| formula | space group | system | functional | result |
|---|---|---|---|---|
| orthorhombic ordered Hf0.25Ti0.75O2 | C222 | -3% biaxial strain in the (100) plane | GFN1-xTB (tight binding) | energy relative to the unstrained cell 12.07 meV/atom; mean in-plane stress, positive in tension -6.175 GPa |
| Lu4AlNbO10 | Cc | -3.6% biaxial strain in the (100) plane, other dimensions held | SevenNet-l3i5 (machine-learned potential) | energy relative to the unstrained cell 13.83 meV/atom; mean in-plane stress, positive in tension -2.030 GPa |
| orthorhombic Cd2ZnTe3 (cadmium zinc telluride) | Imm2 | -3% biaxial strain in the (010) plane, other dimensions held | bond-order (force field) | energy relative to the unstrained cell 18.86 meV/atom; mean in-plane stress, positive in tension -3.339 GPa |
| rhombohedral ordered Ge1.5Si1.5N4 | R-3m | +3.6% uniaxial strain along [1-100] | PET-OMat-S (machine-learned potential) | energy relative to the unstrained cell 18.13 meV/atom; uniaxial stress, positive in tension 16.78 GPa |